InGaZnO4 in the amorphous phase, O atom (bonded to 3 In and 1 Ga; 2.95 Å from the defect) at interstitial H (charge -1; as a hydroxyl; nearest metals Ga at 2.5 Å, Ga at 2.7 Å, In at 2.7 Å, Zn at 2.7 Å and Ga at 2.8 Å) by r²SCAN (remark: such values missed their lab check; a learned potential made the glass; it may ionize in a larger cell; metals trap two of the electrons, and in HSE06 such forms are almost never as stable as charge +1; includes a lasting rearrangement of the glass) -> quadrupole coupling C_Q of ¹⁷O 1.67 MHz, field-gradient asymmetry η 0.82
indium phosphide (#216), under a constant hydrostatic pressure of 8 GPa, in shear on (111) along [11-2], other stresses relaxed, stress and strain counted from the hydrostatic state by HSE06 on r²SCAN geometries (remark: on a coarse k-mesh that may miss the band edges) -> band gap (at r2SCAN's highest stress) 0.32 eV
amorphous Ga-Zn oxide (Ga:Zn = 1:5), Zn atom (neighbours O at 1.89, 1.93 and 1.99 Å; H at 1.81 Å; nearest metal Zn at 3.01 Å; 1.76 Å from the defect) at an O vacancy holding one H (charge -1; as H on metal; the missing O was bonded to 4 Zn; nearest metals Zn at 1.8 Å, Zn at 1.8 Å, Zn at 2.2 Å, Zn at 2.7 Å and Zn at 3.3 Å) by r²SCAN (remark: such values missed their lab check; a learned potential made the glass; metals trap two of the electrons, and in HSE06 such forms are almost never as stable as charge +1; the sign means little, as η is near 1) -> quadrupole coupling C_Q of ⁶⁷Zn -18.7 MHz, field-gradient asymmetry η 0.94
amorphous In-Ga-Zn-O (In:Ga:Zn = 2:1:1), O atom (bonded to 4 In; 2.61 Å from the defect) at an O vacancy holding two H (charge 0; as two H on metals; the missing O was bonded to 3 In and 1 Zn; nearest metals In at 2.0 Å, In at 2.2 Å, In at 2.3 Å, Zn at 3.1 Å and Ga at 3.6 Å) by LAK on r²SCAN geometries (remark: such values missed their lab check; a learned potential made the glass; the sign means little, as η is near 1) -> quadrupole coupling C_Q of ¹⁷O 3.32 MHz
C49 TiSi2 (Cmcm), (110) top surface, current along [001], single crystal with fully diffuse surfaces by r²SCAN + a Boltzmann size-effect model (remark: not checked against measurements; its bulk resistivity comes from a calculation that missed its lab check) -> square-wire resistivity at 295 K (5 nm wide) 42.4 μΩ cm, square-wire resistivity at 295 K (10 nm wide) 27.6 μΩ cm, square-wire resistivity at 295 K (20 nm wide) 20.1 μΩ cm
Si2N2O/Si(001), Si dangling bond (backed by three Si, a centre of the Pb family) near the interface, 0.8 Å into the Si from interface 1, total charge 0, reaction: Si-H → bare Si + H in a nearby bond by HISS (remark: one path at one site in one model; the same calculation in HSE06 missed its lab check) -> forward barrier 2.94 eV, reverse barrier 0.98 eV, reaction energy (final less initial state) 1.97 eV
a-SiO2 with an OH site density of 4.1 sites/nm², reaction [C4H12NSi]* + Mo(C6H6)2 → [C4H12NSi]Mo(C6H6)* + C6H6 at a full inhibitor layer of bis(dimethylamino)dimethylsilane (bound by SiMe2(NMe2)2 + H* → SiC4H12N* + C2H7N; 2.1 per nm²), less one molecule per cell,, 1.45 nm² cell, gas at 10 Pa by transition-state theory on rev-vdW-DF2//r²SCAN+rVV10 (remark: not checked against measurements; from a constrained structure, not a true saddle; one patch of a glass that a learned potential made; the reference layer relaxed to a lower form; the slab has a lower form; with estimated vibrations) -> log10 of the rate constant of the reaction from the adsorbed state in s⁻¹ (250 °C) -12.8
gas-phase reaction ZnCl2 + HF → ZnFCl + HCl by PBE0-D3(BJ) -> magnitude of the transition state's imaginary frequency 167 cm-1, F-H distance in the transition state (breaking bond) 1.463 Å, Zn-Cl distance in the transition state (breaking bond) 2.500 Å, Cl-H distance in the transition state (forming bond) 1.376 Å, Zn-F distance in the transition state (forming bond) 1.828 Å
monoclinic hafnium oxide, pair made of a substitutional silicon impurity at the hafnium site and a substitutional carbon impurity at the oxygen site, charge +3, spin 1/2, on the O site with 3 Hf at a mean 2.08 Å, about C1 symmetry, nucleus: Hf with 6 O at 2.02 to 2.23 Å and 1 C at 2.71 Å, 2.71 Å from the atom with the most spin by r²SCAN on HSE06 geometries -> net spin on the atom (in its Voronoi cell) 0.065 electrons
(100) silicon with a 2×1 dimer reconstruction and every dimer atom singly F-terminated, etch step (*Si)2(*SiF)SiF + HF(g) → (*Si)2SiF2 + *SiHF (HF breaking the Si-Si dimer bond; biaxially strained by -2%), 1.14 nm² cell by rev-vdW-DF2//r²SCAN+rVV10 (remark: r2SCAN+rVV10 missed its lab check on barriers) -> activation barrier (from the adsorbed state) 1.45 eV, transition-state energy (relative to the separated reactants) 1.11 eV, reverse barrier 2.46 eV, overall barrier (largest rise from any state to a later one) 1.45 eV
β-Si3N4(0001) (6.0 NH2/nm², 6.0 NH/nm²), Cl atom (in C3H7Cl2Si; bonded to Si; one of 2 alike) of the adsorbed product of the step N-H* + Si(nPr)Cl3 → N-Si(nPr)Cl2* + HCl, coverage 0.67 per nm² by HSE06 ΔSCF on r²SCAN+rVV10 geometries (remark: not checked against measurements; the product may have lower forms) -> core-level Cl 2p3/2 binding-energy shift (relative to Cl bonded to Si in gaseous Si(nPr)Cl3) -2.18 eV
Si-terminated CoSi2(111): SiHOC(CH3)(CHC(CH3)(O))* -> SiOC(CH3)(CHC(CH3)(O))* + H* by RPBE//rev-vdW-DF2 -> activation barrier from the adsorbed reactant 1.10 eV